First-principles data

GGA-PBEsol predicts that a slab model of the (10-10) surface of Al3CoNi2Zr3 (about 12 Å thick (on the ordered crystal's own axes)) has a density of states within about 0.2 eV of the Fermi level of 0.822 states/eV per atom.
SOGGA gives the (110) surface of Ti2Nb2CN3 [P4/mmm] (8.6 Å film) a density of states within about 0.2 eV of the Fermi level of 0.457 states/eV per atom.
GGA-PBEsol predicts that a neutral Fr vacancy defect (Vac_Fr) in Cl5Fr2STa [I4mm, no. 107] (36-atom cell, from the pure elements) has a formation energy of 4.84 eV.
HSE predicts that LaMg2Pd2 [I4/mmm, no. 139] has a density of states within about 0.2 eV of the Fermi level of 0.394 states/eV per atom.
SevenNet-0 (machine-learned potential) gives AuLa5 [P4/mmm, no. 123] a bulk modulus of 33 GPa.
TASK gives a (110) slab of L21 Ag2DyIn (4.9 Å film) a net magnetic moment of 1.26 μB/atom.
HSE gives a (001) slab of Pd5V2 [C2/c, no. 15] (10.4 Å film) (remark: doubtful) a work function of 4.30 eV.
HISS+SOC predicts that HfPtGe [Pnma] has a calculated band gap of 0.00 eV.
HSE predicts that Li substituting for Si in SiO2 [P6322] (1 in 12) has a substitution energy of 11.31 eV.
GGA-PBEsol predicts that CeSbSc [I4/mmm, no. 139] has a net magnetic moment of 0.60 μB/atom.
r²SCAN gives the (11-20) surface of Zr2Ni3Sn2 [R3m] (10.9 Å film) a mean distance to the nearest neighbour of 2.596 Å, a distance between the film's outermost nuclei of 9.050 Å and a shortest distance between two atoms of 2.492 Å.
GGA-PBEsol gives a neutral O vacancy defect (Vac_O) (site 3 of 8) in Mo3Na2O16Te3 [C2, no. 5] (24-atom cell) a net spin moment of the cell of 2 μB.
MS-B86bl predicts that Ir at the Cu position (Ir_Cu) in stannite Cu2GeTe4Zn (1 in 8) has a calculated gap between filled and empty levels of 0.000 eV.
rev-vdW-DF2 predicts that a (11-20) slab of AsC2Hf4Se [P-6m2, no. 187] (6.8 Å film) has a work function of 4.03 eV.
SG4 predicts that the (001) surface of PtCuAl4 [C2/m] (21.1 Å film) has a work function of 4.42 eV.
GGA-PBEsol predicts that the (100) surface of CoTi2Si2 [P4/mbm] (5.9 Å film) has a work function of 4.19 eV.